{"compound": "alpha-AlF3", "space_group": "R-3c", "system": "interstitial Cr", "method": "DD-RSH-CAM", "remark": "a lower state may be missing; less sure for a partly filled d or f shell; an unsure finite-size correction; the carriers may be the host's own; a charge may not be stable; the host's gap may be too wide; the guest may have taken a host atom's site; this method missed its lab check", "transition level above valence band (+5/+3) [eV]": 1.70, "transition level below conduction band (+5/+3) [eV]": 13.82}
{"compound": "the gas-phase reaction Cd(OEt)2 → CdH(OEt) + MeCHO", "method": "ωB97M(2)//PBE0-D3(BJ)", "remark": "not checked against measurements", "activation enthalpy at 298 K (one step) [kJ/mol]": 139.1}
{"compound": "an O vacancy near the interface of HfO2/SiO2 on Si(001)", "system": "0.5 Å into the amorphous SiO2 from interface 2, the first interface of SiO2 with HfO2, at a site bonded to 2 Hf + 1 Si, Fermi level at the VBM of Si, against O2 molecules", "method": "DFT-r2SCAN", "remark": "one site in one model; the defect moves or rebonds away from this site; not checked against measurements", "formation energy (charge +2) [eV]": 4.45}
{"compound": "Pca2₁ ZrO2:N (3.12% anion-site substitution, 1.56% of O sites vacant for charge compensation)", "system": "(001) thin film biaxially strained by +2%, Zr32O61N2 simulation cell, single-domain state, x_1 along the long axis, x_3 along P measured from fluorite", "method": "DFT-PBEsol", "remark": "not checked against measurements", "piezoelectric constant e33 [C/m²]": -1.81, "piezoelectric constant e31 [C/m²]": -2.48, "piezoelectric constant e32 [C/m²]": -1.84, "piezoelectric constant e15 [C/m²]": -0.48, "piezoelectric constant e24 [C/m²]": 0.59}
{"compound": "a-In–Ga–Zn–O with cation ratio In:Ga:Zn = 1:2:1", "system": "In atom (bonded to 5 O and 1 H; to 5 O without the defect; 2.44 Å from the defect) at interstitial H (charge -1; as H on metal; nearest metals Ga at 1.7 Å, In at 2.1 Å, In at 2.4 Å, Zn at 2.8 Å and In at 3.0 Å)", "method": "DFT-r2SCAN", "remark": "such values missed their lab check, which had only other elements; a learned potential made the glass; usually not the lowest form at this charge; includes a lasting rearrangement of the glass", "quadrupole coupling C_Q of ¹¹⁵In [MHz]": 231, "field-gradient asymmetry η": 0.51}
{"compound": "a Si dangling bond (backed by three N) near the interface of Si3N4 on the polar faces of Al0.25Ga0.75N", "system": "5.1 Å into the amorphous Si3N4 from interface 2, the N face, (000-1), of Al0.25Ga0.75N against Si3N4, total charge +1, reaction: Si-H + H on an anion → bare Si + H2", "method": "HISS", "remark": "one path at one site in one model; the H2 is bound to the site; not checked against measurements", "reverse barrier [eV]": 0.66}
{"compound": "lone copper adatom at a close-packed step on Cu(100) whose edge has nickel in every second site", "method": "transition-state theory on r2SCAN+rVV10", "remark": "this method missed its lab check on barriers; the added element's arrangement is assumed", "rate per path of descending the step by a hop (25 °C) [s⁻¹]": 0.093, "rate per path of descending the step by a hop (100 °C) [s⁻¹]": 51, "rate per path of descending the step by a hop (250 °C) [s⁻¹]": 67000, "rate per path of descending the step by a hop (400 °C) [s⁻¹]": 3.6e+06}
{"compound": "amorphous SiO2 with 4.1 OH/nm²", "system": "chlorotrimethylsilane adsorbed, 1.45 nm² supercell", "method": "transition-state theory on ωB97M-V//r2SCAN+rVV10", "remark": "not checked against measurements; one patch of a glass that a learned potential made; the slab has a lower form", "Arrhenius activation energy of molecular desorption (250 °C) [eV]": 0.76, "log10 of the rate constant of molecular desorption in s⁻¹ (150 °C)": 7.1, "log10 of the rate constant of molecular desorption in s⁻¹ (250 °C)": 8.9, "log10 of the rate constant of molecular desorption in s⁻¹ (350 °C)": 10.1, "log10 of the rate constant of molecular desorption in s⁻¹ (450 °C)": 10.9}
{"compound": "AlPt", "space_group": "P213", "system": "freestanding NW (wire axis ∥ [110], D = 0.46 nm), longitudinal transport at 300 K, one 8-atom Al4Pt4 unit per period", "method": "RPBE on rescaled r2SCAN geometries", "remark": "not checked against measurements; partly reconstructed from the ideal cut; gapped, so only thermal carriers conduct and the value is very unsure", "ballistic conductance [G₀]": 0.0175, "ballistic conductance per cross-sectional area [×10¹⁵ S/m²]": 0.0078, "ratio to the bulk's ballistic conductance per area": 0.0347, "ratio to the bulk's conductivity (at the same constant relaxation time)": 0.0184}
{"compound": "gas-phase dissociative ionization e⁻ + Zn(allyl)Cl → ZnCl⁺ + allyl + 2 e⁻", "method": "CCSD(T)//ωB97X-D3(BJ)", "remark": "not checked against measurements", "thermochemical threshold energy at 0 K [eV]": 11.52}
{"compound": "gas-phase electron-impact dissociative ionization CuCl(OH) + e⁻ → Cl⁺ + Cu(OH) + 2e⁻", "method": "PBE0-D3(BJ)//ωB97X-D3(BJ)", "remark": "not checked against measurements; the double hybrid and the other functionals disagree", "thermochemical threshold energy at 0 K [eV]": 16.26}
{"compound": "Ni in place of one Nb atom 0.7 Å below the Si-terminated NbSi2(10-12) surface", "method": "rev-vdW-DF2", "height of Ni above the clean surface's top atoms [Å]": -1.12, "displacement of Ni from the lattice site [Å]": 0.38, "distance from Ni to the nearest Si [Å]": 2.30, "Bader charge of Ni [e]": -0.33, "largest displacement of a host atom [Å]": 0.78}
{"compound": "clean (100) surface of silicon with p(2×2) ordering of buckled dimers", "system": "F atom (bonded to C; one of 3 alike) of intact adsorbed CF3COOH, surface coverage 0.85 nm⁻²", "method": "r2SCAN ΔSCF on r2SCAN+rVV10 geometries", "remark": "at best metastable, as a reacted form is lower", "core-level F 1s binding energy (from the vacuum level of the adsorbate-free surface, calibrated to one measured line) [eV]": 692.78}
{"compound": "amorphous In-Ga-Zn oxide (In:Ga:Zn = 2:1:1)", "system": "Ga atom (neighbours O at 1.82, 1.88 and 1.88 Å; H at 1.64 Å; nearest metal Zn at 3.06 Å; 1.64 Å from the defect) at an O vacancy holding one H (charge +1; as H on metal; the missing O was bonded to 1 In, 1 Ga and 1 Zn; nearest metals Ga at 1.7 Å, Zn at 2.1 Å, In at 2.1 Å, In at 3.6 Å and In at 3.8 Å)", "method": "HSE06 ΔSCF on r2SCAN geometries", "remark": "not checked against measurements; a learned potential made the glass; without the cell's charged background, about 0.2 eV higher per unit of positive charge", "core-level Ga 2p binding-energy shift (relative to its element's mean in the defect-free film) [eV]": 0.21}
{"compound": "V_O in a-In-Ga-O (In:Ga = 1:5)", "system": "structure 6, 180 atoms per cell", "method": "HISS", "remark": "a learned potential made the glass; not checked against measurements; corrected for the glass's own relaxation", "long-range migration barrier from the deepest site (charge +2) [eV]": 1.89}
{"compound": "gas-phase reaction SiBr(OMe)3 → SiBr(OMe)2 + OMe", "method": "CCSD(T)//PBE0-D3(BJ)", "remark": "not checked against measurements", "bond dissociation enthalpy at 298 K [kJ/mol]": 513.3}